Crystal	Space group	Method	Bulk elastic modulus [GPa]
NaV$_4$O$_8$	No. 8	r²SCAN+U	100